First-principles data

| Formula | System | Theory | Remark | Polar cation–anion offset (out of plane, cation plane no. 7) [Å] | Polar cation–anion offset (out of plane, cation plane no. 8) [Å] |
|---|---|---|---|---|---|
| a shorted capacitor of wurtzite Al0.67Sc0.33N (0001) between Ti-ended TiN(111) electrodes | 8 cation planes thick, ordered alloy with zigzag chains of the rarer cation, rock-salt TiN strained to fit the film, abrupt single-domain model, with W in place of the metal of the electrode's first plane at its top interface, polarized away from the top interface, planes counted from the interface that the polarization points away from | r²SCAN+rVV10 | not checked against measurements; the electrode is strained by up to 5.6%; an electrode reconstructed | 0.53 | 0.56 |